First-principles data

Calculations on w-Ga$_{0.75}$Sc$_{0.25}$N:Gd with Gd at 4.17% of cation sites (σ = 0, single SQS configuration, Ga$_{34}$Sc$_{12}$Gd$_2$N$_{48}$) with r²SCAN+rVV10 (remark: not checked against measurements) yield a κ$_⊥$ (static, perpendicular to c, fixed strain) of 10.72 and an ε$_{33}$^S (static) of 13.11. Calculations on w-ZnO:Mg with Mg at 4.17% of cation sites (σ = 0, single SQS configuration, Zn$_{46}$Mg$_2$O$_{48}$) with HSE06 (remark: not checked against measurements) yield a κ$_⊥$ (static, perpendicular to c, fixed strain) of 7.97 and an ε$_{33}$^S (static) of 8.91.